Calculations on Au₄PbSiP₄ (Amm2, orthorhombic) with PET-MAD-S 1.6 (machine-learned potential) yield a highest Gamma-point phonon wavenumber of the calculated cell of 508.1 cm^-1. Calculations on Mo substituting for Ti in Ti2CGe MAX phase (P63/mmc) (1 in 16) with PET-OMAD-S (machine-learned potential) yield an energy of substitution of 1.1 eV. Calculations on Sr₂TiRuO₆ (P4/mmm, tetragonal) with PBEsol yield a near-Fermi-level density of states (DOS, window half-width ≈ 0.4 eV) of 0.361 states/eV per atom. With PBE, we obtain for a (010) slab of HZO (P2₁/m, monoclinic) (7.2 Å film) an E_surf of 0.9 J m⁻².